First-principles data

ScSi (Cmcm), Sc on Si's site paired with one Si vacancy; RPBE (remark: not checked against measurements); binding energy (positive if they attract) (Si vacancy and Sc on Si's site): 1.15 eV
monoclinic HfO2 (P21/c), interstitial Cu; DD-RSH-CAM (remark: a lower state may be missing; this method missed its lab check); highest stable charge: 3 e; lowest stable charge: -1 e
amorphous In-Ga-Zn-O (In:Ga:Zn = 10:1:1), O atom (bonded to 4 In; 3.06 Å from the defect) at an O vacancy holding one H (charge +1; as H on metal; the missing O was bonded to 3 In; nearest metals In at 2.0 Å, In at 2.3 Å, In at 2.4 Å, In at 3.1 Å and In at 3.6 Å); DFT-r2SCAN (remark: such values missed their lab check; a learned potential made the glass; the sign means little, as η is near 1); quadrupole coupling C_Q of ¹⁷O: -2.65 MHz; field-gradient asymmetry η: 0.92
gas-phase dissociative ionization e⁻ + CoH(chd) → CoH⁺ + chd + 2 e⁻, chd: 1,3-cyclohexadiene; PBE0-D3(BJ)//ωB97X-D3(BJ) (remark: not checked against measurements); thermochemical threshold energy at 0 K: 9.68 eV
the reaction Al(C2H5)3Cl* + TiCl3* → Al(C2H5)2Cl* + Ti(C2H5)Cl3* on Al-terminated γ-TiAl(110); RPBE//rev-vdW-DF2 (remark: may include the slab's own magnetism; the barrier may be too low, as DFT didn't follow the whole path); activation barrier from the separately adsorbed reactants: 0.72 eV
amorphous In-Ga-Zn-O (In:Ga:Zn = 1:3:6), O atom (bonded to 1 In, 1 Ga and 2 Zn; 3.09 Å from the defect) at an O vacancy (charge 0; the missing O was bonded to 1 Ga and 3 Zn; nearest metals Zn at 1.5 Å, Zn at 1.6 Å, Zn at 1.9 Å, Ga at 2.6 Å and Zn at 3.1 Å); LAK on r2SCAN geometries (remark: such values missed their lab check; a learned potential made the glass; includes a lasting rearrangement of the glass); quadrupole coupling C_Q of ¹⁷O: -1.64 MHz
InGaZnO4 (amorphous), Zn atom (bonded to 4 O at 1.93 to 2.06 Å), melt-quench model no. 8, without defects; r2SCAN with semicore states (remark: such values missed their lab check; a learned potential made the glass; the sign means little, as η is near 1); quadrupole coupling C_Q of ⁶⁷Zn: 26.7 MHz
the reaction 11/4 IrSi(s) + Ir(CH2CHCH2)(CO)3(g) → 5/4 Ir3Si(s) + 3/2 SiO2(s) + 19/4 C(s) + 5/4 CH4(g); rev-vdW-DF2 (remark: this method missed its lab check, putting depositions too far uphill); electronic reaction energy: -8.96 eV; reaction free energy with each gas at 1 bar (200 °C): -8.15 eV; reaction free energy with each gas at 1 bar (300 °C): -7.99 eV; reaction free energy with each gas at 1 bar (400 °C): -7.82 eV
Ru2Al3 (#139), off-center N on the Al site, 4e sublattice of Al; PBEsol + defect scattering theory (remark: not checked against measurements); residual resistivity in the dilute limit (averaged over directions): 22.3 μΩ cm per at.%
bare molybdenum(110), bis(cyclopentadienyl)ruthenium adsorbed, A = 1.12 nm² per cell; transition-state theory on rev-vdW-DF2//r2SCAN+rVV10 (remark: this method missed its lab check on desorption; crowded by its periodic images; the adsorbed molecule has a nearly broken bond); Arrhenius activation energy of molecular desorption (250 °C): 3.70 eV; log10 of the rate constant of molecular desorption in s⁻¹ (150 °C): -26.9; log10 of the rate constant of molecular desorption in s⁻¹ (250 °C): -18.5; log10 of the rate constant of molecular desorption in s⁻¹ (350 °C): -12.8; log10 of the rate constant of molecular desorption in s⁻¹ (450 °C): -8.7
vacant O site at the 180° domain wall lying in the (100) plane of the polar o-phase (Pca2₁) of Hf0.5Zr0.5O2, unchanged tetragonal pattern, no offset of the polar layers, alternating (001) cation layers, defect of charge +2 at (0.25, 0.75, 0.25) in the nonpolar parent's unit cell, 3-coordinated O site, one defect per 51 Å² of domain wall; r2SCAN+rVV10 (remark: not checked against measurements; the defect changes its form as the wall passes; a layer can be half reversed, so the wall's places are only nominal; the periodic cell distorts the wall's potential step; the wall slides freely from some places; the fixed cell favours places midway through a step; uncorrected for its images' field, which can attract the wall); binding energy to the wall (positive if they attract): 0.857 eV
amorphous In-Zn oxide (In:Zn = 5:1), O atom (bonded to 4 In; 3.93 Å from the defect) at an O vacancy (charge 0; the missing O was bonded to 4 In; nearest metals In at 2.0 Å, In at 2.1 Å, In at 2.3 Å, In at 2.4 Å and In at 3.5 Å); DFT-r2SCAN (remark: not checked against measurements; a learned potential made the glass; it may ionize in a larger cell; with the core hole its sign may differ); initial-state O 1s binding-energy shift (relative to its element's mean in the defect-free film): 0.36 eV; initial-state O 1s binding-energy shift (relative to the same atom without the defect): -0.08 eV
the reaction CH3N(CH2)CHC(CH2)O* → CH2N(CH2)CHC(CH2)O* + H* on Cu(111); r2SCAN+rVV10//rev-vdW-DF2 (remark: the same calculation in rev-vdW-DF2 missed its lab check); activation barrier from the adsorbed reactant: 0.99 eV
diamond cubic Si (#227), Sb–Cl complex (Sb_Si–Cl_i), total spin moment of 1 μB in the +1 charge state and 0 μB in the 0 charge state, with a metastable structure in the +1 charge state; r2SCAN + one-dimensional multiphonon theory with HSE06 coupling (remark: it has rearranged away from the named sites; one charge is never the lowest (negative U); the pair isn't bound at some charges; from an extrapolated curve; such values missed their lab check badly, and real capture can be far faster); direct multiphonon capture cross-section at 300 K (hole capture at charge 0): 3.9e-16 cm²
CH3CH(CH2)NCHCHNCH(CH3)CH3 adsorbed on δ-Ni2Si(100) (b < a < c setting) with Ni termination; rev-vdW-DF2 (remark: this method missed its lab check); formation energy (against CH4(g), NH3(g) and H2(g)): 6.65 eV
Y5Si3H (#193), structure optimized with r2SCAN; r2SCAN + Boltzmann transport with a constant mean free path (remark: this method missed its lab check; a lower, magnetic state may exist; the mean Hall coefficient's sign depends on the scattering that is assumed; the bands' parts of the mean Hall coefficient nearly cancel, so unequal scattering could change even its sign; so anisotropic that a polycrystal's value can lie far from the mean); ordinary weak-field Hall coefficient at 295 K (negative if electron-like) (field along a): -9.28 ×10⁻¹⁰ m³/C; ordinary weak-field Hall coefficient at 295 K (negative if electron-like) (field along c): 28.5 ×10⁻¹⁰ m³/C; ordinary weak-field Hall coefficient at 295 K (negative if electron-like) (averaged over directions): 3.30 ×10⁻¹⁰ m³/C